Calculated properties

According to r²SCAN+rVV10, the reaction Ge-O-H* + ZrCl4 → Ge-O-ZrCl3* + HCl (next cycle's ligand exchange; following O-H* + GeCl4 → O-GeCl3* + HCl and then O-GeCl3* + H2O → O-GeCl2(OH)* + HCl and then O-GeCl2(OH)* + H2O → O-GeCl(OH)2* + HCl and then O-GeCl(OH)2* + H2O → O-Ge(OH)3* + HCl; the grafted Ge is bonded to one O of the surface) on α-cristobalite SiO2(101) with 4.9 single silanols per nm² (1.63 nm² cell) has a length of the newly formed Zr–O bond in the product of 1.93 angstrom.